{"compound": "baddeleyite-type HfO₂", "system": "Mg incorporated on the Hf sublattice adjacent to Lu incorporated on the Hf sublattice", "method": "PBE0", "remark": "the host may rearrange around Lu_Hf–Mg_Hf(+2); the host may rearrange around Lu_Hf–Mg_Hf(+1)", "transition level above valence band (+2/+1) [eV]": 0.60}
{"compound": "Ti₂In₂O₇", "space_group": "C2/m", "system": "interstitial In", "method": "r2SCAN with HSE06 band edges", "transition level above valence band (+3/+1) [eV]": 3.32, "transition level below conduction band (+3/+1) [eV]": 1.55, "transition level above valence band (+1/0) [eV]": 4.17, "transition level below conduction band (+1/0) [eV]": 0.69, "transition level above valence band (0/-1) [eV]": 4.20, "transition level below conduction band (0/-1) [eV]": 0.66}
{"compound": "Ho₃LiGe₂O₈F₂", "space_group": "C2/c", "system": "H in an interstitial position", "method": "r2SCAN with HSE06 band edges", "remark": "4f levels left out", "transition level above valence band (+1/-1) [eV]": 4.18, "transition level below conduction band (+1/-1) [eV]": 2.00}
{"compound": "Ca₂Ge₇O₁₆", "space_group": "P4̄b2", "system": "Al incorporated on the Ge sublattice, at (x, y, z) = (0.37, 0.87, 0), Wyckoff 4g", "method": "r2SCAN with HSE06 band edges", "transition level above valence band (0/-1) [eV]": 1.68, "transition level below conduction band (0/-1) [eV]": 3.37}
{"compound": "HfZrO4", "space_group": "Pc", "system": "vacancy of Hf next to interstitial H, an ordered alloy", "method": "PBE0", "remark": "the host may rearrange around v_Hf–H_i(+1); the host may rearrange around v_Hf–H_i(0)", "transition level above valence band (+1/0) [eV]": 1.75}
{"compound": "α-Cu₂BaSe₂", "system": "H in an interstitial position", "method": "HSE06", "transition level above valence band (+1/0) [eV]": 0.51, "transition level below conduction band (+1/0) [eV]": 1.18, "transition level above valence band (0/-1) [eV]": 0.66, "transition level below conduction band (0/-1) [eV]": 1.03}
{"compound": "ordered Mg₀.₂₅Hg₀.₂₅Zn₀.₅S", "space_group": "I4̄2m", "system": "La incorporated on the Hg sublattice", "method": "r2SCAN with HSE06 band edges", "remark": "further charges may be stable", "transition level above valence band (+1/-1) [eV]": 2.60, "transition level below conduction band (+1/-1) [eV]": 0.08}
{"compound": "Ti₂ZrPb₃O₉", "space_group": "Cm", "system": "Al incorporated on the Ti sublattice, 2a site at (0.31, 0, 0.82)", "method": "r2SCAN with HSE06 band edges", "transition level above valence band (0/-1) [eV]": 0.36, "transition level below conduction band (0/-1) [eV]": 3.02}